Simulation summary

[r2SCAN+rVV10] Mg4In4Sn in I4/mmm, neutral interstitial Sn (Sn(i)), supercell size: 27 atoms, reference: pure elements: defect formation enthalpy ΔHf = 2.25 eV
[DFT (PBEsol)] AuInSn in P63mc, neutral In vacancy, 24-atom cell, from the pure elements: defect formation enthalpy ΔHf = 0.58 eV
[r2SCAN+SOC] TaIrRh in P63/mmc, neutral Ir monovacancy (V(Ir)), supercell size: 36 atoms, reference: pure elements: defect formation enthalpy ΔHf = 2.55 eV
[hybrid DFT (HSE06)] ordered In0.5Ga0.5As0.375Sb0.625 in P1, neutral Ga monovacancy (V(Ga)) (site 2 of 4), supercell size: 32 atoms, reference: pure elements (remark: doubtful: it includes the strain energy of another functional's geometry): defect formation enthalpy ΔHf = 3.36 eV
[MACE-MPA-0 (machine-learned potential)] Co3Pt4Ni in I4/mmm, neutral Ni-on-Co antisite (next to 4 Ni and 8 Pt), 32-atom cell, from the pure elements: defect formation enthalpy ΔHf = -0.03 eV
[DFT (r2SCAN)] V6Ge2P in P31m, neutral O interstitial, 27-atom cell, from the pure elements: defect formation enthalpy ΔHf = -2.20 eV
[hybrid DFT (HSE06)] La2OS2 in Ibam, neutral S monovacancy (V(S)), supercell size: 30 atoms, reference: pure elements (remark: doubtful: it includes the strain energy of another functional's geometry): defect formation enthalpy ΔHf = 4.15 eV
[PET-OMAD-S (machine-learned potential)] Pt6ZnSb in P4/mmm, neutral C in an interstitial position (C(i)), supercell size: 32 atoms, reference: pure elements: defect formation enthalpy ΔHf = 2.35 eV
[hybrid DFT (HSE06)] MoPt2 in Cmcm, neutral O interstitial, 36-atom cell, Pt-rich (remark: doubtful: it includes the strain energy of another functional's geometry): defect formation enthalpy ΔHf = 1.45 eV
[DFT (PBEsol)] Al2Ge2O7 in P21/m, neutral Al-on-Ge antisite (site 1 of 2), 44-atom cell, from the pure elements: defect formation enthalpy ΔHf = -1.65 eV
[r2SCAN+D3(BJ)] double perovskite NaLa2IrO6, neutral O monovacancy (V(O)) (site 3 of 3), supercell size: 40 atoms, reference: pure elements (remark: doubtful: it includes the strain energy of another functional's geometry): defect formation enthalpy ΔHf = 4.08 eV
[r2SCAN+D3(BJ)] Ga5AlP4Sb2 in Pmm2, neutral Ga monovacancy (V(Ga)) (site 2 of 3), supercell size: 48 atoms, reference: pure elements (remark: doubtful: it includes the strain energy of another functional's geometry): defect formation enthalpy ΔHf = 2.93 eV
[DFT (LDA)] CuAlSeTe in I212121, neutral Se monovacancy (V(Se)), supercell size: 32 atoms, reference: pure elements (remark: doubtful: it includes the strain energy of another functional's geometry): defect formation enthalpy ΔHf = 3.38 eV
[r2SCAN+rVV10] Ti2IrRhNi2Al2 in P-4m2, neutral Ti-on-Al antisite (Ti(Al)), supercell size: 32 atoms, reference: pure elements: defect formation enthalpy ΔHf = 0.95 eV
[SevenNet-0 (machine-learned potential)] CuNi5Te8 in I-4m2, neutral N in an interstitial position (N(i)), supercell size: 28 atoms, reference: pure elements: defect formation enthalpy ΔHf = 2.42 eV
[AM05] KNa2PO3S in Cm, neutral S-on-P antisite (S(P)), supercell size: 32 atoms, reference: pure elements (remark: doubtful: it includes the strain energy of another functional's geometry): defect formation enthalpy ΔHf = 4.71 eV
[vdW-DF-C09] ordered In0.125Al0.875P0.75As0.25 in Cm, neutral In-on-Al antisite (In(Al)) (site 2 of 7), supercell size: 32 atoms, reference: pure elements (remark: doubtful: it includes the strain energy of another functional's geometry): defect formation enthalpy ΔHf = 0.92 eV
[DFT (PBEsol)] ZrNbSi2As2 in P4mm, neutral interstitial Si (Si(i)), supercell size: 24 atoms, reference: pure elements: defect formation enthalpy ΔHf = 2.65 eV
[hybrid DFT (HSE06)] ordered ZnS0.5Se0.25Te0.25 in P-4m2, neutral Se monovacancy (V(Se)), supercell size: 32 atoms, reference: pure elements: defect formation enthalpy ΔHf = 3.90 eV
[WC] PdNi3GeSi3 in R3, neutral Pd-on-Ni antisite, 32-atom cell, from the pure elements (remark: doubtful: it includes the strain energy of another functional's geometry): defect formation enthalpy ΔHf = 0.19 eV
[DFT (PBEsol)] Sc4SbS3 in P63/mmc, neutral Sc monovacancy (V(Sc)) (next to 6 S), supercell size: 48 atoms, reference: pure elements: defect formation enthalpy ΔHf = 1.69 eV
[r2SCAN+SOC] Mg3Y3IrZn2 in P31m, neutral Zn monovacancy (V(Zn)), supercell size: 27 atoms, reference: pure elements (remark: doubtful: it includes the strain energy of another functional's geometry): defect formation enthalpy ΔHf = 1.03 eV
[DFT (PBEsol)] AgMnInTe3 in P1, neutral Ag-on-Mn antisite (Ag(Mn)), supercell size: 36 atoms, reference: pure elements: defect formation enthalpy ΔHf = 0.04 eV
[DFT (PBEsol)] ordered Hf0.5Ti2.5NbN4 in I4/mmm, neutral Nb monovacancy (V(Nb)), supercell size: 32 atoms, reference: pure elements (remark: doubtful): defect formation enthalpy ΔHf = 2.16 eV